Computed values

BaBiS2F (101) (P4/nmm) (slab thickness = 11.8 Å) was studied in LDA, where its CBM depth below vacuum equals 3.9 eV. Within HISS, a two-dimensional (2D) nanosheet of VMoNbS6 is found to have a CBM depth below vacuum of 5.9 eV. Within HISS, a neutral Zn-on-Br antisite in a sheet of ZnBr2 (36-atom host supercell) (remark: doubtful) is found to have a CBM depth below vacuum of 4.2 eV. Within HSE12, the (110) surface of AuSbTe (C2/c) (4.2 Å film) is found to have a CBM depth below vacuum of 3.7 eV. A sheet of ZrSe2I2 was studied in HSEsol, where its CBM depth below vacuum equals 4.3 eV. A two-dimensional (2D) nanosheet of ScInSnF6 (P3) (2-layer) was studied in r2SCAN+rVV10 (remark: doubtful), where its CBM depth below vacuum equals 4.2 eV. BaSrCdPBi (110) (Cmc21) (slab thickness = 13.3 Å) was studied in LDA, where its CBM depth below vacuum equals 2.5 eV. Ba2SeH2 (10-11) (P-3m1) (slab thickness = 13.9 Å) was studied in PBEsol, where its CBM depth below vacuum equals 0.8 eV. Within r2SCAN+rVV10, a two-dimensional (2D) nanosheet of MgSnAt4 is found to have a CBM depth below vacuum of 3.4 eV. The (100) surface of MgGa2SiN4 (I-42m) (9.1 Å film) was studied in PBEsol, where its CBM depth below vacuum equals 5.8 eV. Within WC, AlNbO4 (010) (C2/c) (slab thickness = 10.1 Å) is found to have a CBM depth below vacuum of 4.3 eV. Within PBEsol, the (010) surface of RbAgHgSe2 (C2/m) (6.6 Å film) is found to have a CBM depth below vacuum of 3.2 eV.